Simulation summary

Calculations on tetragonal Fr2AsOClF4 [I4mm] with HSE06+BSE yield a binding energy of the lowest zero-momentum exciton of 2.770 eV.
With HSE06+BSE, we obtain for LaTaO4 [Cmc21] (-3.6% biaxial strain in the (010) plane) (remark: doubtful) a binding energy of the lowest zero-momentum exciton of 0.463 eV, an excitation energy of the lowest-lying bright excitonic state of 4.988 eV and a real part of the complex refractive index at 589 nm with excitonic effects of 2.236.
Calculations on Mg6ZnO7 [I4/mmm] with HSE06+BSE yield a binding energy of the lowest zero-momentum exciton of 0.632 eV, an excitation energy of the lowest-lying bright excitonic state of 5.103 eV and a real part of the complex refractive index at 589 nm with excitonic effects of 1.787.
Calculations on Cs2RbKCl3F [Pm] with HSE06+BSE yield a binding energy of the lowest zero-momentum exciton of 1.136 eV, an excitation energy of the lowest-lying bright excitonic state of 5.044 eV and a real part of the complex refractive index at 589 nm with excitonic effects of 1.681.
Calculations on cubic RbBTiO4 [F-43m] with HSE06+BSE yield a binding energy of the lowest zero-momentum exciton of 1.726 eV, an excitation energy of the lowest-lying bright excitonic state of 4.377 eV and a real part of the complex refractive index at 589 nm with excitonic effects of 1.848.
With HSE06+BSE, we obtain for rhombohedral RbMgN3O6 [R3] a binding energy of the lowest zero-momentum exciton of 3.283 eV and an excitation energy of the lowest-lying bright excitonic state of 3.539 eV.
With HSE06+BSE, we obtain for monoclinic CaNbSbO6 [Cm] a binding energy of the lowest zero-momentum exciton of 1.137 eV, an excitation energy of the lowest-lying bright excitonic state of 3.469 eV and a real part of the complex refractive index at 589 nm with excitonic effects of 2.024.
With HSE06+BSE, we obtain for rhombohedral Sc3GaO6 [R-3] a binding energy of the lowest zero-momentum exciton of 0.747 eV, an excitation energy of the lowest-lying bright excitonic state of 5.634 eV and a real part of the complex refractive index at 589 nm with excitonic effects of 2.121.